Computed values

According to r2SCAN meta-GGA, Ta<sub>2</sub>SrCa<sub>3</sub>O<sub>9</sub> [P6<sub>3</sub>/m, hexagonal] has an average high-frequency dielectric constant of 3.391, a directionally averaged long-wavelength refractive index of 1.842 and a birefringence n<sub>∥</sub> − n<sub>⊥</sub> relative to the optic axis of -0.121.
At the r2SCAN meta-GGA level, Ba2LuNbO6 [Fm-3m] shows a cell volume per atom of 14.7 Å³/atom.
According to r2SCAN meta-GGA, Al<sub>2</sub>CuHf [P4/mmm, tetragonal] has a formation enthalpy of -0.39 eV atom⁻¹.
At the DFT (PBEsol) level, AgNi2AlO4 [I-42m] (+2.4% biaxial strain in the (110) plane, other dimensions held) shows a magnetic moment of 0.50 μB/atom.
According to AM05, In2GaAl2Sb5 [R3m] has a formation enthalpy of -0.08 eV atom⁻¹.
According to PBEsol+SOC, Ba2IrZnO6 [Fm-3m] (at 3 GPa) (remark: not the ground state) has a density of states N(E) averaged over approximately E<sub>F</sub> ± 0.2 eV of 0.641 states/eV per atom and a maximum site-projected spin moment of 0.002 μ_B.
At the HSE06 hybrid DFT level, CaCsSb [P4/nmm, tetragonal] (keeping the CsSrSb lattice) shows a calculated band gap of 1.78 eV.
At the r2SCAN meta-GGA level, Ga<sub>3</sub>InN<sub>3</sub>As [Cm, monoclinic] ((010) biaxial strain, ε<sub>∥</sub> = +3%, ε<sub>⊥</sub> = 0) shows an average nearest-neighbor distance of 2.072 Å, a shortest As–neighbor distance in the first coordination shell of 2.375 Å and a d<sub>max</sub> from As to its first coordination shell of 2.592 Å.
According to PET-MAD-S 1.6 (machine-learned potential), TiZr<sub>3</sub>N<sub>2</sub> [Amm2, orthorhombic] has a cell volume per atom of 15.2 Å³/atom.
At the HSE06 hybrid DFT level, ScLiSe<sub>2</sub> [P-3m1, trigonal] shows a calculated band gap of 1.93 eV.
At the rev-vdW-DF2 level, Mo2WAl [Fm-3m] (on the lattice of Ti2WAl) shows a density of states N(E) averaged over approximately E<sub>F</sub> ± 0.2 eV of 0.895 states/eV per atom and an average Fermi velocity of 4.226 10⁵ m/s.
At the DFT-LDA level, AgPdLaMg [R3m, rhombohedral] shows a cell volume per atom of 21.5 Å³/atom.
According to GFN1-xTB (tight binding), Al<sub>4</sub>GaAs<sub>4</sub>P [I-4m2, tetragonal] (remark: without LO-TO splitting) has a highest-frequency Γ mode without LO–TO splitting of 403 cm⁻¹.
According to DFT (PBEsol), Zn<sub>2</sub>Cd<sub>4</sub>Se<sub>2</sub>Te<sub>3</sub>S [P1, triclinic] (under biaxial strain of +1% in the (100) plane) has a cell volume per atom of 28.5 Å³/atom.
At the HISS level, ZnO ([11-20] axis strained uniaxially by +2%) shows a calculated band gap of 3.44 eV. Measurements on unstrained ZnO (P63mc) find a band gap of 3.2 eV (bulk).
At the SOGGA level, Al<sub>3</sub>Rh<sub>2</sub>Mn [P4/mmm, tetragonal] shows a magnetic moment of 0.27 μB/atom.